DFT results

| compound | symmetry | case | functional | remark | result |
|---|---|---|---|---|---|
| α-quartz SiO2 | P3221 | C on Si's site next to Ge on Si's site, net spin 1 μB at charge +1 and 0 μB at charge 0 | DFT-HSE06 | one vibration describes it poorly; from an extrapolated curve; such values missed their lab check | Huang-Rhys parameter for charge state +1, from the relaxed geometry of charge state 0 67 |
| pristine GaN(10$\bar{1}$0) | - | ordered monolayer of the sulfonic acid C12H26O3S (R-SO3H → RSO3* + H*, R = dodecyl, H* on a surface anion), 2.43 molecules/nm², 2 per cell | r2SCAN+rVV10 on rev-vdW-DF2 geometries | this kind of calculation missed its lab check; such changes were mostly too negative | ΔΦ (vacuum level shift, no band bending) -0.42 eV |
| amorphous InGaZnO_x (In/Ga/Zn molar ratio 3/2/1) | - | O atom (bonded to 2 In and 2 Ga; 3.40 Å from the defect) at interstitial H (charge +1; as a hydroxyl; nearest metals Ga at 2.5 Å, In at 2.6 Å, In at 2.8 Å, In at 3.1 Å and In at 3.3 Å) | HSE06 on r2SCAN geometries | such values missed their lab check; a learned potential made the glass | ¹⁷O quadrupolar coupling constant C_Q -2.37 MHz |
| O dangling bond (backed by two Al) with Cl in place of the O near the interface of amorphous Al2O3 on monolayer MoS2 | - | d$_{int}$ = 2.0 Å (in a-Al$_2$O$_3$, from interface #2) | HSE06+D3(BJ) | one site in one model; shallow levels aren't counted | most stable charge state from VBM to CBM of ML MoS$_2$ 0.00 e |